Computed values

crystal	system	functional	remark	result
amorphous oxide of In and Zn in the atomic ratio 1:5	O atom (bonded to 4 Zn; 3.02 Å from the defect) at an O vacancy holding one H (charge -1; as H on metal; the missing O was bonded to 4 Zn; nearest metals Zn at 1.9 Å, Zn at 1.9 Å, Zn at 2.0 Å, Zn at 2.5 Å and In at 3.0 Å)	HSE06 on r²SCAN geometries	such values missed their lab check; a learned potential made the glass; it may ionize in a larger cell; metals trap two of the electrons, and in HSE06 such forms are almost never as stable as charge +1	¹⁷O QCC (C_Q) -1.20 MHz
amorphous In-Ga-Zn oxide (In:Ga:Zn = 1:1:4)	O atom (bonded to 1 In and 3 Zn; 3.78 Å from the defect) at interstitial H (charge -1; as a hydroxyl; nearest metals Zn at 2.5 Å, Zn at 2.5 Å, Zn at 2.5 Å, Zn at 2.8 Å and Ga at 3.2 Å)	LAK on r²SCAN geometries	such values missed their lab check; a learned potential made the glass; it may ionize in a larger cell; metals trap two of the electrons, and in HSE06 such forms are almost never as stable as charge +1	¹⁷O QCC (C_Q) 1.58 MHz
amorphous oxide of Ga and Zn in the atomic ratio 2:1	O atom (bonded to 2 Ga and 1 Zn; 3.03 Å from the defect) at an O vacancy (charge +2; the missing O was bonded to 2 Ga and 1 Zn; nearest metals Zn at 1.8 Å, Ga at 2.1 Å, Ga at 2.6 Å, Zn at 3.0 Å and Ga at 3.3 Å)	HSE06 on r²SCAN geometries	such values missed their lab check; a learned potential made the glass	¹⁷O QCC (C_Q) 6.16 MHz
amorphous oxide of Ga and Zn in the atomic ratio 1:2	O atom (bonded to 1 Ga and 3 Zn; 3.03 Å from the defect) at interstitial H (charge -1; as a hydroxyl; nearest metals Zn at 2.2 Å, Zn at 2.4 Å, Zn at 2.4 Å, Zn at 2.4 Å and Zn at 2.7 Å)	LAK on r²SCAN geometries	such values missed their lab check; a learned potential made the glass; metals trap two of the electrons, and in HSE06 such forms are almost never as stable as charge +1; includes a lasting rearrangement of the glass	¹⁷O QCC (C_Q) -2.12 MHz
amorphous In-Ga-Zn oxide (In:Ga:Zn = 1:4:1)	O atom (bonded to 1 In and 2 Ga at 1.78 to 2.17 Å), defect-free, quenched sample 7	DFT-r2SCAN	such values missed their lab check; a learned potential made the glass	¹⁷O QCC (C_Q) 4.92 MHz; EFG asymmetry parameter η 0.31
amorphous oxide of Ga and Zn in the atomic ratio 5:1	O atom (bonded to 3 Ga at 1.88 to 1.90 Å), quenched sample no. 3, free of defects	HSE06 on r²SCAN geometries	such values missed their lab check; a learned potential made the glass	¹⁷O QCC (C_Q) 5.72 MHz
amorphous-phase Ga₂O₃	O atom (bonded to 3 Ga; 3.63 Å from the defect) at an O vacancy holding two H (charge 0; as two H on metals; the missing O was bonded to 3 Ga; nearest metals Ga at 1.9 Å, Ga at 2.2 Å, Ga at 2.6 Å, Ga at 2.7 Å and Ga at 2.9 Å)	HSE06 on r²SCAN geometries	such values missed their lab check; a learned potential made the glass	¹⁷O QCC (C_Q) 5.57 MHz
amorphous In-Ga oxide (In:Ga = 1:5)	O atom (bonded to 1 In and 2 Ga; 3.86 Å from the defect) at interstitial H (charge -1; as H on metal; nearest metals In at 1.8 Å, In at 2.0 Å, Ga at 2.8 Å, Ga at 2.8 Å and In at 3.2 Å)	HSE06 on r²SCAN geometries	such values missed their lab check; a learned potential made the glass; usually not the lowest form at this charge; includes a lasting rearrangement of the glass	¹⁷O QCC (C_Q) 6.79 MHz
amorphous InGaZnO_x (In/Ga/Zn molar ratio 2/1/3)	O atom (bonded to 3 In and 1 Zn; 2.72 Å from the defect) at an O vacancy (charge 0; the missing O was bonded to 3 In and 1 Zn; nearest metals In at 2.2 Å, In at 2.3 Å, Zn at 2.4 Å, Zn at 3.2 Å and Zn at 3.2 Å)	LAK on r²SCAN geometries	such values missed their lab check; a learned potential made the glass; it may ionize in a larger cell; includes a lasting rearrangement of the glass	¹⁷O QCC (C_Q) 2.84 MHz
amorphous oxide of In and Zn in the atomic ratio 5:1	O atom (bonded to 3 In; 3.78 Å from the defect) at an O vacancy (charge +2; the missing O was bonded to 4 In; nearest metals In at 2.4 Å, In at 2.4 Å, In at 2.5 Å, In at 2.6 Å and Zn at 3.7 Å)	DFT-r2SCAN	such values missed their lab check; a learned potential made the glass	¹⁷O QCC (C_Q) 4.53 MHz; EFG asymmetry parameter η 0.44
amorphous oxide of In and Ga in the atomic ratio 2:1	O atom (bonded to 2 In and 1 Ga; 2.72 Å from the defect) at an O vacancy holding one H (charge +1; as H on metal; the missing O was bonded to 2 In and 2 Ga; nearest metals Ga at 1.8 Å, In at 2.2 Å, Ga at 2.3 Å, In at 2.4 Å and Ga at 3.4 Å)	LAK on r²SCAN geometries	such values missed their lab check; a learned potential made the glass; the structure isn't a minimum in HSE06	¹⁷O QCC (C_Q) 4.79 MHz
amorphous In-Ga oxide (In:Ga = 1:2)	O atom (neighbours Ga at 1.88 Å (which has 3 O), Ga at 1.88 Å (4 O), Ga at 1.92 Å (4 O); 2.52 Å from the defect) at an O vacancy holding one H (charge -1; as H on metal; the missing O was bonded to 3 Ga; nearest metals Ga at 1.6 Å, Ga at 2.1 Å, Ga at 2.9 Å, In at 3.1 Å and In at 3.4 Å)	LAK on r²SCAN geometries	such values missed their lab check; a learned potential made the glass; metals trap two of the electrons, and in HSE06 such forms are almost never as stable as charge +1; includes a lasting rearrangement of the glass	¹⁷O QCC (C_Q) 5.56 MHz; EFG asymmetry parameter η 0.09